At the DFT-PBEsol level, a neutral titanium antisite on the aluminum site (TiAl) (next to 10 Al and 2 Ti) in TiAl7 in Fm-3m, No. 225 (32-atom cell, Ti-rich growth conditions) shows a formation energy E_f of -0.99 eV.

According to PET-OMAD-S (machine-learned potential), a neutral platinum vacancy defect (VPt) in Sc2IrPt in Cmmm, No. 65 (32 atoms per supercell, pure elements as reference) has a formation energy E_f of 2.14 eV.

According to DFT-PBEsol, a neutral La interstitial in LaTa6Sn6 in P6/mmm (26-atom cell, from the pure elements) has a formation energy E_f of 2.69 eV.

At the SevenNet-l3i5 (machine-learned potential) level, a neutral O interstitial in Ca2Pd6Sn in P-3 (27-atom cell, from the pure elements) shows a formation energy E_f of -1.42 eV.

According to PET-OMAD-S (machine-learned potential), a neutral titanium antisite on the zirconium site (TiZr) (site 1 of 2) in Ti2Zr2MoC5 in R3m, No. 160 (40 atoms per supercell, pure elements as reference) has a formation energy E_f of -0.06 eV.

At the DFT (r2SCAN) level, a neutral Ag-on-Pd antisite in PdAgO3 in Cmmm (30-atom cell, from the pure elements) shows a formation energy E_f of 1.94 eV.

According to BEEF-vdW, a neutral arsenic vacancy defect (VAs) in Sc2AsSe in P4/mmm, No. 123 (32 atoms per supercell, pure elements as reference) (remark: doubtful: it includes the strain energy of another functional's geometry) has a formation energy E_f of 3.20 eV.

According to DFT (r2SCAN), a neutral oxygen vacancy defect (VO) (next to 1 Sn and 3 Zn) in Zn4SnGeO8 in C2/m, No. 12 (28 atoms per supercell, pure elements as reference) has a formation energy E_f of 3.97 eV.

At the DFT (r2SCAN) level, a neutral strontium vacancy defect (VSr) in SrAgGe3 in I4mm, No. 107 (25 atoms per supercell, pure elements as reference) shows a formation energy E_f of 3.03 eV.

At the r2SCAN+SOC level, a neutral zinc vacancy defect (VZn) (next to 3 S and 1 Te) in Zn2STe in R3m, No. 160 (32 atoms per supercell, pure elements as reference) (remark: doubtful: it includes the strain energy of another functional's geometry) shows a formation energy E_f of 2.50 eV.

According to DFT-PBEsol, a neutral Se vacancy in Ag3VSe4 in P-43m (32-atom cell, from the pure elements) has a formation energy E_f of 1.79 eV.

At the DFT (LDA) level, a neutral boron vacancy defect (VB) in MgB2S4 in I4/m, No. 87 (56 atoms per supercell, pure elements as reference) (remark: doubtful: it includes the strain energy of another functional's geometry) shows a formation energy E_f of 4.36 eV.

According to r2SCAN+SOC, a neutral Mo-on-Nb antisite in NbW2Mo5 in I4/mmm (32-atom cell, from the pure elements) (remark: doubtful: it includes the strain energy of another functional's geometry) has a formation energy E_f of 0.44 eV.

At the r2SCAN+rVV10 level, a neutral tellurium antisite on the molybdenum site (Te_Mo) (site 1 of 2) in WMo2VTe8 in P1, No. 1 (24 atoms per supercell, pure elements as reference) shows a formation energy E_f of 3.40 eV.

According to r2SCAN+SOC, neutral carbon in an interstitial position (C_i) in TiIrGe in Pnma, No. 62 (24 atoms per supercell, pure elements as reference) (remark: doubtful: it includes the strain energy of another functional's geometry) has a formation energy E_f of 1.63 eV.

At the MACE-MPA-0+D3(BJ) (machine-learned potential) level, a neutral In vacancy (site 1 of 7) in In7GaTe3Se5 in P3m1 (48-atom cell, from the pure elements) shows a formation energy E_f of 2.42 eV.

According to r2SCAN+SOC, a neutral Pt interstitial in Pt3In4 in R-3m (28-atom cell, In-rich) (remark: doubtful: it includes the strain energy of another functional's geometry) has a formation energy E_f of 1.16 eV.

At the DFT (r2SCAN) level, a neutral vanadium vacancy defect (Va_V) (14-fold site) in V8Ni in I4/mmm, No. 139 (27-atom cell, V-rich growth conditions) shows a formation energy E_f of 2.75 eV.

At the DFT-PBEsol level, a neutral Sc vacancy (site 2 of 2) in Sc4InN5 in R-3m (30-atom cell, from the pure elements) shows a formation energy E_f of 9.44 eV.

According to optPBE-vdW, a neutral indium vacancy defect (VIn) (site 2 of 4) in In4GaAs3Sb2 in Cm, No. 8 (30 atoms per supercell, pure elements as reference) (remark: doubtful: it includes the strain energy of another functional's geometry) has a formation energy E_f of 1.92 eV.

At the DFT (r2SCAN) level, a neutral nitrogen vacancy defect (VN) (next to 3 Ta and 3 W) in TaW2CN2 in P3m1, No. 156 (24 atoms per supercell, pure elements as reference) shows a formation energy E_f of 2.83 eV.

According to PET-OMAD-S (machine-learned potential), a neutral Ga vacancy (5-fold site) in Sr2MgGa3Sn4 in C222 (30-atom cell, from the pure elements) (remark: doubtful) has a formation energy E_f of 0.03 eV.

According to hybrid DFT (HSE06), a neutral vanadium vacancy defect (Va_V) in Ca2VIr3 in P6_3/mmc, No. 194 (36 atoms per supercell, pure elements as reference) (remark: doubtful: it includes the strain energy of another functional's geometry) has a formation energy E_f of 2.87 eV.

At the SOGGA11 level, a neutral O vacancy (site 2 of 5) in NaBaScSi2O7 in P21/m (24-atom cell, from the pure elements) shows a formation energy E_f of 4.95 eV.

At the SG4 level, a neutral Al vacancy (site 2 of 3) in Ba7Al10 in R-3m (34-atom cell, Ba-rich) (remark: doubtful: it includes the strain energy of another functional's geometry) shows a formation energy E_f of 1.07 eV.

At the r2SCAN+D3(BJ)-ATM level, the neutral arsenic self-interstitial (As_i) in Y8As4PSe3 in R-3m, No. 166 (32 atoms per supercell, pure elements as reference) shows a formation energy E_f of 3.50 eV.

According to DFT-PBEsol, a neutral Mg vacancy (site 2 of 2) in Mg2CdHgTe4 in I-4 (32-atom cell, from the pure elements) (remark: doubtful) has a formation energy E_f of 3.36 eV.

At the DFT-PBEsol level, a neutral iridium vacancy defect (VIr) in IrAlF6 in R-3, No. 148 (32 atoms per supercell, pure elements as reference) shows a formation energy E_f of 2.91 eV.

According to r2SCAN+rVV10, a neutral yttrium antisite on the osmium site (YOs) in Ra2YOsO6 in I4/mmm, No. 139 (40 atoms per supercell, pure elements as reference) (remark: not the ground state) has a formation energy E_f of -3.04 eV.

At the DFT-PBEsol level, a neutral Se vacancy (site 1 of 3) in Sc6BSe5 in C2/m (36-atom cell, from the pure elements) shows a formation energy E_f of 3.95 eV.

According to DFT-PBEsol, a neutral Ta vacancy (site 2 of 2) in Ta3NbW4 in Pmmm (32-atom cell, from the pure elements) has a formation energy E_f of 5.13 eV.

According to SevenNet-0+D3(BJ) (machine-learned potential), a neutral silver vacancy defect (VAg) in chalcopyrite silver aluminum sulfide (40 atoms per supercell, pure elements as reference) has a formation energy E_f of 0.51 eV.